First-principles data

Cu3TiO4 (P-1); r²SCAN; B0: 106 GPa
GeNCl (Pca21); rev-vdW-DF2; calculated ΔE (lowest direct gap − fundamental gap, free-standing 1L): 0.00 eV; monolayer ionization potential: 7.56 eV; work function difference ΔΦ between the two faces of a free-standing layer: 0.00 eV; calculated band gap increase from bulk to freestanding monolayer: 0.16 eV; net magnetic moment per unit area of a freestanding monolayer: 0 μB per nm²
zircon ErVO₄; GW (G0W0@r²SCAN) (remark: 4f levels left out); calculated energy gap: 5.20 eV
Li₂Ba (Fd3̄m, No. 227); r²SCAN; volume: 35.6 A^3/atom
Fe3(H2PO4)(PO4)(OH)5·H2O (Cm), double counting: following, kelvin: 600; PBEsol+DMFT at 600 K; smaller of the magnetic-ion shares of the valence and conduction band edge states in DMFT, taken as 0 when no gap exists or a wide band sets it: 46 %
NaMgMoF6 (P42nm); r²SCAN+U; calculated density: 3.73 g/cm^3; formation energy with respect to competing phases: 0 meV/atom
Li₅V₃O₈ (C2, No. 5); r²SCAN; calculated density: 3.91 g/cm^3; formation energy with respect to competing phases: 52 meV/atom; cohesive energy per atom: 5.31 eV atom⁻¹
Cs₂LiFeF₆ (P3̄m1, No. 164); HSE06; max. atomic moment: 4.10 μB; saturation magnetization: 0.00 T; ferromagnetic stabilization energy relative to the lowest competing magnetic order: 0.0 meV per magnetic atom
LiBeN (I-4m2); r²SCAN; magnetic moment: 0.00 μB/atom
TiCrBeB (Pmmn, No. 59); r²SCAN; volume: 10.3 A^3/atom
LiCuNbO₄ (C2/c, No. 15); r²SCAN+D4; magnetic moment: 0.00 μB/atom
MnVO₃ (P1̄, No. 2); r²SCAN+rVV10; calculated direct band gap: 0.66 eV